Simulation summary

DFT (PBEsol) gives a freestanding sheet of Pt3S2Se4 an ionization potential of 5.9 eV.

MACE-MPA-0 (machine-learned potential) predicts that a (0001)-oriented C40 vanadium disilicide surface (space group P6_422) (4.2 Å thick layer) has a surface energy of 1.8 J/m².

DFT (LDA) gives a neutral In-on-As antisite (next to 3 Ga and 1 In) in InGa2As2Sb (space group P3m1) (24-atom cell) a mean radial shift ⟨Δr⟩ of the defect's first neighbours (negative if inward) of 0.074 Å and a largest displacement of a host atom of 0.114 Å.

rev-vdW-DF2 gives a neutral S vacancy (4-fold site) in NiGa2S4 (space group C2/m) (28-atom cell, from the pure elements) a ΔEf of 1.6 eV.

DFT (PBEsol) predicts that a neutral Al vacancy defect (next to 10 Al and 2 Zn) in Zn2Al5 (space group C2/m) (35-atom supercell) has a near-Fermi-level density of states (DOS, window half-width ≈ 0.4 eV) of 0.385 states/eV per atom.

DFT (PBE) predicts that a (11-20)-oriented In2PSb surface (space group P3m1) (4.4 Å thick layer) has an ionization potential of 5.2 eV.

MACE-MPA-0+D3(BJ) (machine-learned potential) gives a (100)-oriented GaAl4P5 surface (space group Imm2) (7.8 Å thick layer) a surface energy of 1.1 J/m².

DFT (PBE) predicts that Sn at the Ga position in gallium phosphide (space group I-4m2) (6.25% Sn doping, +2.4% biaxial strain in the (001) plane) has a theoretical largest gap near EF of 1.082 eV and a theoretical energy gap between occupied and unoccupied states of 0.000 eV. Measurements on undoped GaP (zinc-blende, F-43m) find a band gap of 2.3 eV (indirect).

DFT (LDA) predicts that CuIr3 (space group Pm-3m) has an E_form of 0.2 eV per atom.

WC gives a (100)-oriented Hf4CN2 surface (space group I4/mmm) (11.2 Å thick layer) a workfunction of 2.6 eV.

DFT (r2SCAN) predicts that the (110) surface of 3C-SiC (space group F-43m) (6.2 Å film, hydrogen-capped) has a theoretical lowest direct band-gap energy E_dir of 2.885 eV. As measured, bulk SiC (cubic, F-43m) has a smallest direct gap of 6.0 eV (300 K).

DFT (r2SCAN) predicts that TaAsBr (space group R3m) has a near-Fermi-level density of states (DOS, window half-width ≈ 0.2 eV) of 0.937 states/eV per atom and a mean Fermi speed of 2.109 10⁵ m/s.